Q: What does HSE06+D3(BJ) give for TaWV₂S₈ (Pmm2, no. 25) (spins ferromagnetic)?
A: The computed bandgap energy is 0.00 eV.

Q: What does PET-MAD-S 1.6 (machine-learned potential) give for SrRhIrGe2 (I-4m2)?
A: The c44 is 60.28 GPa, the ν_VRH is 0.209, the polycrystalline P-wave velocity is 4.289 km s⁻¹, the S-wave velocity of the polycrystalline material is 2.602 km s⁻¹ and the Debye temperature derived from elastic moduli is 319.8 K.

Task: estimate the vdW-DF-cx result for ordered FeS₀.₅Te₀.₁₂₅Se₀.₃₇₅ (I4mm, no. 107).
Answer: density of electronic states g(E) within roughly 0.4 eV on either side of the Fermi level 0.738 states/eV per atom

Task: estimate the r²SCAN result for ordered Ba₁.₅Sr₁.₅Sn₀.₅Ge₁.₅Pb (C2, no. 5).
Answer: volume per atom 35.0 Å³/atom

Task: estimate the HSE result for Fe6InSb (P4/mmm) (+1.2% biaxial strain in the (001) plane) (remark: doubtful).
Answer: volume per atom 14.8 Å³/atom

Q: What does SevenNet-0 (machine-learned potential) give for CrSn2 (P6222) (+0.75% biaxial strain in the (0001) plane)?
A: The strain energy per atom is 0.489 meV atom⁻¹ and the mean in-plane stress (negative in compression) is 0.459 GPa.

Q: What does HSE12s give for MgIr2Ga2 (P4/mbm) (at 6 GPa)?
A: The computed bandgap energy is 0.00 eV.

Q: What does r²SCAN give for Ga₄NP₃ (P3m1, no. 156)?
A: The volume per atom is 18.0 Å³/atom.

Q: What does GGA-PBEsol give for ThBi (R3̄m, no. 166) (+1% uniaxial strain along [0001]) (remark: without LO-TO splitting)?
A: The highest optical phonon frequency at Γ is 131 cm-1.

Task: estimate the GGA-PBEsol result for Pb₄SnSe₂Te₃ (R3̄m, no. 166) (+2.25% biaxial strain in the (0001) plane).
Answer: volume per atom 31.5 Å³/atom

Task: estimate the GGA-PBEsol result for CoNiPt2 (P-6m2) (on the lattice of CoNiCu2).
Answer: density of electronic states g(E) within roughly 0.2 eV on either side of the Fermi level 1.038 states/eV per atom, electron spin polarization in an energy window around E_F -60.03 % and maximum spin magnetic moment on a single atom 1.736 Bohr magnetons

Task: estimate the EAM (force field) result for PtAg₃ (Pm3̄m, no. 221) (at 8 GPa).
Answer: volume per atom 15.2 Å³/atom